Calculated properties

NiCa2Si3 in Fmmm, orthorhombic / GGA-PBEsol / mean atomic volume: 19 Å^3/atom
Sr2Ir5Ga2 in R-3m / r²SCAN / modulus of rigidity (G): 73 GPa / elastic modulus (E): 190 GPa